{"compound": "CpH(ads) → Cp(ads) + H(ads) on Al-terminated Al3Ti(110)", "method": "harmonic transition-state theory on r2SCAN+rVV10//rev-vdW-DF2", "remark": "the same calculation in rev-vdW-DF2 missed its lab check on barriers; a lower minimum than the products' lies just after the saddle", "log10 of the reverse rate constant in s⁻¹ at 300 °C, per site at unit coverages": 5.8}
{"compound": "SiHBr* → SiH* + Br* on the Si-terminated tetragonal WSi2(112) surface", "method": "harmonic transition-state theory on optB88-vdW//rev-vdW-DF2", "remark": "the same calculation in rev-vdW-DF2 missed its lab check on barriers", "log10 of the reverse rate constant in s⁻¹ at 300 °C, per site at unit coverages": 8.1}
{"compound": "transfer of SiCl3 from adsorbed cyclo[CH(SiCl3)CHCHCHCH] to the Si-terminated (112) face of tetragonal MoSi2 to leave adsorbed Cp", "method": "harmonic transition-state theory on RPBE//rev-vdW-DF2", "remark": "the surface itself rearranges; the saddle is mainly another motion than the bond's breaking", "log10 of the reverse rate constant in s⁻¹ at 300 °C, per site at unit coverages": -2.4}
{"compound": "the reaction SiClI3* → SiClI2* + I* on Si-terminated TaSi2(10-12)", "method": "harmonic transition-state theory on rev-vdW-DF2", "remark": "this method missed its lab check on barriers; the surface itself rearranges", "log10 of the reverse rate constant in s⁻¹ at 300 °C, per site at unit coverages": -3.1}
{"compound": "reaction SiH3SiH* → SiH3* + SiH* on Si/Ti-terminated C54-TiSi2(131) (axes a < b < c)", "method": "harmonic transition-state theory on RPBE//rev-vdW-DF2", "log10 of the reverse rate constant in s⁻¹ at 300 °C, per site at unit coverages": 6.1}
{"compound": "step in which surface-bound Al(N(CH3)2)2 and NiCl2 react to leave Al(N(CH3)2)2Cl and NiCl bound to the (110) face of NiAl terminated by aluminum and nickel", "method": "harmonic transition-state theory on optB88-vdW//rev-vdW-DF2", "remark": "the same calculation in rev-vdW-DF2 missed its lab check on barriers", "log10 of the reverse rate constant in s⁻¹ at 300 °C, per site at unit coverages": 8.0}
{"compound": "reaction Rh(cyclo[CH2CHCHCHCHCH])(EtCp)* → Rh(EtCp)* + cyclo[CH2CHCHCHCHCH]* on Rh(211)", "method": "harmonic transition-state theory on RPBE//rev-vdW-DF2", "log10 of the reverse rate constant in s⁻¹ at 300 °C, per site at unit coverages": 6.2}
{"compound": "ring → chain transition of a C6 cluster adsorbed on the silicon-terminated (111) face of CoSi2", "system": "chain-C6: a chain of bare carbon atoms, ring-C6: a ring of bare carbon atoms", "method": "harmonic transition-state theory on RPBE//rev-vdW-DF2", "remark": "the surface itself rearranges", "base-10 logarithm of the reverse reaction rate constant in s⁻¹ at 300 °C": -4.1}
{"compound": "H-transfer step from adsorbed AlHF2 to the Mo(110) surface, AlHF2* → AlF2* + H*", "method": "harmonic transition-state theory on optB88-vdW//rev-vdW-DF2", "remark": "the same calculation in rev-vdW-DF2 missed its lab check on barriers", "log10 of the reverse rate constant in s⁻¹ at 300 °C, per site at unit coverages": 12.9, "log10 of the reaction probability per gas-surface collision at 300 °C": 0.0}
{"compound": "Co(C2H4)Cl* → CoCl* + C2H4* on Al/Co-terminated CoAl(110)", "method": "harmonic transition-state theory on optB88-vdW//rev-vdW-DF2", "remark": "the same calculation in rev-vdW-DF2 missed its lab check on barriers; the program warned about an electronic state", "log10 of the reverse rate constant in s⁻¹ at 300 °C, per site at unit coverages": 5.7}
{"compound": "reaction Ti(CH3)Cl3* → TiCl3* + CH3* on Al-terminated γ-TiAl(110)", "method": "harmonic transition-state theory on r2SCAN+rVV10//rev-vdW-DF2", "remark": "the same calculation in rev-vdW-DF2 missed its lab check on barriers; the energy of spin polarization is rev-vdW-DF2's; the slab's lower magnetic state isn't used", "log10 of the reverse rate constant in s⁻¹ at 300 °C, per site at unit coverages": 10.2}
{"compound": "the reaction CH3CH(CH3)CH(CH3)CH3* → CH3CH(CH3)C(CH3)CH3* + H* on Ru/Si-terminated CsCl-type RuSi(110)", "method": "harmonic transition-state theory on RPBE//rev-vdW-DF2", "remark": "the barrier may be too low, as DFT didn't follow the whole path", "log10 of the reverse rate constant in s⁻¹ at 300 °C, per site at unit coverages": 6.5, "log10 of the reaction probability per gas-surface collision at 300 °C": -23.2}
{"compound": "reaction CH* → C* + H* on Si-terminated TiSi(210) (axes b < c < a)", "method": "harmonic transition-state theory on rev-vdW-DF2", "remark": "this method missed its lab check on barriers; the surface itself rearranges", "log10 of the reverse rate constant in s⁻¹ at 300 °C, per site at unit coverages": 7.2}
{"compound": "reaction Hf(N(CH3)2)2(NH2)* + H* → Hf(N(CH3)2)(NH2)* + HN(CH3)2* on Hf/N-terminated HfN(100)", "method": "harmonic transition-state theory on RPBE//rev-vdW-DF2", "remark": "the program warned about an electronic state; only an estimate, as no saddle converged", "log10 of the reverse rate constant in s⁻¹ at 300 °C, per site at unit coverages": 9.0}
{"compound": "SiIN(C(CH3)(NCH(CH3)2))(CH(CH3)2)* dissociation to I* + SiN(C(CH3)(NCH(CH3)2))(CH(CH3)2)* over the nickel-terminated (100) facet of δ-Ni2Si (lattice constants b < a < c)", "method": "harmonic transition-state theory on r2SCAN+rVV10//rev-vdW-DF2", "remark": "the same calculation in rev-vdW-DF2 missed its lab check on barriers; the surface itself rearranges; the barrier may be too low, as DFT didn't follow the whole path", "log10 of the reverse rate constant in s⁻¹ at 300 °C, per site at unit coverages": 5.8}
{"compound": "surface decomposition of SiHOCH3* to SiOCH3* + H* on the Si termination of NbSi2(10-12)", "method": "harmonic transition-state theory on r2SCAN+rVV10//rev-vdW-DF2", "remark": "the same calculation in rev-vdW-DF2 missed its lab check on barriers", "log10 of the reverse rate constant in s⁻¹ at 300 °C, per site at unit coverages": 8.9}
{"compound": "the reaction SiCl2I2* → SiCl2I* + I* on Si-terminated MnP-type RhSi(011) (axes b < a < c)", "method": "harmonic transition-state theory on RPBE//rev-vdW-DF2", "log10 of the reverse rate constant in s⁻¹ at 300 °C, per site at unit coverages": 1.8, "log10 of the reaction probability per gas-surface collision at 300 °C": -8.7}
{"compound": "reaction HI* → H* + I* on Al-terminated θ-CuAl2(001) precovered with 13.7 O per nm²", "system": "cell cross-section 1.46 nm^2", "method": "harmonic transition-state theory on r2SCAN+rVV10//rev-vdW-DF2", "remark": "the same calculation in rev-vdW-DF2 missed its lab check on clean surfaces' barriers; the surface itself rearranges; the layer rearranges into a lower form than its reference; the layer has a lower arrangement that the search missed; the barrier may be far too high, as the path may not begin at the reactant's lowest pose; the saddle has no imaginary mode on a rigid slab; counts from the reactant's rearranged layer; the top may be too high, as its layer is in a higher form than the reactant's; may include a further rebuilding of the surface; the saddle is mainly another motion than the bond's breaking", "log10 of the reverse rate constant in s⁻¹ at 300 °C, per site at unit coverages": -18.3}
{"compound": "bond scission of adsorbed Ta(CH3)3Cl2 that gives Ta(CH3)2Cl2* and CH3* on the Al-terminated (110) surface of Al3Ta", "method": "harmonic transition-state theory on rev-vdW-DF2", "remark": "this method missed its lab check on barriers; DFT didn't follow the whole path", "log10 of the reverse rate constant in s⁻¹ at 300 °C, per site at unit coverages": -7.1, "log10 of the reaction probability per gas-surface collision at 300 °C": -4.6}
{"compound": "SiF3I_ad → SiF3_ad + I_ad on PtSi (011) (Si-terminated, axes b < a < c)", "method": "harmonic transition-state theory on RPBE//rev-vdW-DF2", "log10 of the reverse rate constant in s⁻¹ at 300 °C, per site at unit coverages": -4.6, "log10 of the reaction probability per gas-surface collision at 300 °C": -10.3}
{"compound": "Mo(NH)F* → Mo(NH)* + F* on the Mo/N-terminated β-Mo2N(001) surface", "method": "harmonic transition-state theory on RPBE//rev-vdW-DF2", "remark": "the program warned about an electronic state", "log10 of the reverse rate constant in s⁻¹ at 300 °C, per site at unit coverages": 9.5}
{"compound": "the reaction N2* → 2 N* on Sc/Si-terminated ScSi(010) (axes c < a < b)", "method": "harmonic transition-state theory on r2SCAN+rVV10//rev-vdW-DF2", "remark": "the same calculation in rev-vdW-DF2 missed its lab check on barriers; a lower minimum than the products' lies just after the saddle; an earlier saddle may be higher; no saddle was found on the path", "log10 of the reverse rate constant in s⁻¹ at 300 °C, per site at unit coverages": 3.6}
{"compound": "reaction Ru(EtCp)(dmpd)* + O* → Ru(CH3C(CH)CHC(CH2)CH3)(EtCp)* + OH* on Ru(0001)", "system": "dmpd: 2,4-dimethylpentadienyl", "method": "harmonic transition-state theory on optB88-vdW//rev-vdW-DF2", "remark": "the same calculation in rev-vdW-DF2 missed its lab check on barriers", "log10 of the reverse rate constant in s⁻¹ at 300 °C, per site at unit coverages": -14.0}
{"compound": "NH2_ads + O_ads → NH_ads + OH_ads over IrSi(011) with Si termination (cell axes b < a < c)", "method": "harmonic transition-state theory on r2SCAN+rVV10//rev-vdW-DF2", "remark": "the same calculation in rev-vdW-DF2 missed its lab check on barriers", "log10 of the reverse rate constant in s⁻¹ at 300 °C, per site at unit coverages": 11.8}
{"compound": "SiH2OC(CH3)(CHC(CH3)(O))(ads) → SiHOC(CH3)(CHC(CH3)(O))(ads) + H(ads) on Ir(211)", "method": "harmonic transition-state theory on optB88-vdW//rev-vdW-DF2", "remark": "the same calculation in rev-vdW-DF2 missed its lab check on barriers; the saddle is mainly another motion than the bond's breaking", "log10 of the reverse rate constant in s⁻¹ at 300 °C, per site at unit coverages": 0.4}
{"compound": "reaction Ru(tmm)(CO)2* → Ru(CO)2* + tmm* on Al-terminated RuAl(100)", "system": "tmm: trimethylenemethane", "method": "harmonic transition-state theory on rev-vdW-DF2", "remark": "this method missed its lab check on barriers", "log10 of the reverse rate constant in s⁻¹ at 300 °C, per site at unit coverages": 7.5}
{"compound": "the reaction AlH(N(CH3)3)* → AlH* + N(CH3)3* on Pt(111)", "method": "harmonic transition-state theory on RPBE//rev-vdW-DF2", "log10 of the reverse rate constant in s⁻¹ at 300 °C, per site at unit coverages": 11.4}
{"compound": "H-transfer step from adsorbed HCOOH to the Cu(111) surface, HCOOH* → HCOO* + H*", "method": "harmonic transition-state theory on RPBE//rev-vdW-DF2", "log10 of the reverse rate constant in s⁻¹ at 300 °C, per site at unit coverages": 6.5, "log10 of the reaction probability per gas-surface collision at 300 °C": -9.2}
{"compound": "the reaction AlH(CH3)2Cl* + Ir(CO)3* → Al(CH3)2Cl* + IrH(CO)3* on Al/Ir-terminated IrAl(110)", "method": "harmonic transition-state theory on rev-vdW-DF2", "remark": "this method missed its lab check on barriers", "log10 of the reverse rate constant in s⁻¹ at 300 °C, per site at unit coverages": 7.6}
{"compound": "F–H bond scission of HF* to F* + H* over the N/Ti termination of TiN(100)", "method": "harmonic transition-state theory on optB88-vdW//rev-vdW-DF2", "remark": "the same calculation in rev-vdW-DF2 missed its lab check on barriers; no saddle, as the path falls straight to the products; a reactant or product has no intact minimum", "log10 of the reverse rate constant in s⁻¹ at 300 °C, per site at unit coverages": 3.8}
{"compound": "AlH2I(ads) → AlH2(ads) + I(ads) on RhAl(110) with mixed Al/Rh termination", "method": "harmonic transition-state theory on r2SCAN+rVV10//rev-vdW-DF2", "remark": "the same calculation in rev-vdW-DF2 missed its lab check on barriers; the barrier may be far too high, as the path may not begin at the reactant's lowest pose; the saddle is mainly another motion than the bond's breaking", "log10 of the reverse rate constant in s⁻¹ at 300 °C, per site at unit coverages": 3.9, "log10 of the reaction probability per gas-surface collision at 300 °C": 0.0}
{"compound": "reaction Ni(acac)2* + H* → Ni(acac)* + Hacac* on Ni/Si-terminated NiSi(111)", "system": "Hacac: acetylacetone (enol), acac: acetylacetonate", "method": "harmonic transition-state theory on r2SCAN+rVV10//rev-vdW-DF2", "remark": "the same calculation in rev-vdW-DF2 missed its lab check on barriers; only an estimate, as no saddle converged", "log10 of the reverse rate constant in s⁻¹ at 300 °C, per site at unit coverages": -9.2}